DFT results

| crystal | case | method | remark | IR intensity per cell with the field normal to the surface [km/mol] |
|---|---|---|---|---|
| α-cristobalite SiO2(101) slab bearing 4.9 single silanols (≡Si-OH) per square nanometer of surface | band of the rock of CH3 bonded to C (mixed with the C-C stretch of CH3 bonded to C; 2 modes per cell) at the reacting site before the step O-Ru(EtCp)* + N2H4 → O-Ru(NHNH2)* + EtCpH (earlier: Ru(EtCp)(dmpd) binds at O-H and loses dmpd as Hdmpd; dmpd = 2,4-dimethylpentadienyl), 1.6 nm² cell | GGA-PBEsol | not checked against measurements; another conformer than in r2SCAN+rVV10 | 2.0 |